DFT results

compound, symmetry, functional, result
Cd2PaPuO8, Cmmm, r²SCAN shifted to the HSE06 gap, refractive index n along [100] at λ = 589 nm 2.42; refractive index along the b axis at 589 nm 2.20; refractive index for 589 nm light polarised parallel to the c-axis 2.56
Ti₃P₂S₈, "P3̄m1, trigonal", r²SCAN+rVV10, DOS at E_F 0.30 per eV per atom